Computed values

* amorphous Al2O3 on amorphous SiO2, O vacancy (charge +1; spin moment 1 μB; 2.6 Å into the amorphous Al2O3 from the interface; nearest its centre are Al at 1.8 Å, O at 2.0 Å and O at 2.3 Å) in a stack: PBEsol on HSE06 geometries (remark: atoms' shifts narrowly missed their lab check; one small model of the interface) defect-induced initial-state ΔEB(Al 2p) for one atom at a distance of 1.8 Å from the defect center 0.50 eV, defect-induced initial-state ΔEB(O 1s) for one atom at a distance of 2.0 Å from the defect center 1.00 eV, defect-induced initial-state ΔEB(O 1s) for one atom at a distance of 2.3 Å from the defect center 0.92 eV, defect-induced initial-state ΔEB(Al 2p) for one atom at a distance of 2.4 Å from the defect center 0.48 eV, defect-induced initial-state ΔEB(O 1s) for one atom at a distance of 2.6 Å from the defect center 0.42 eV, defect-induced initial-state ΔEB(O 1s) for one atom at a distance of 2.8 Å from the defect center 0.68 eV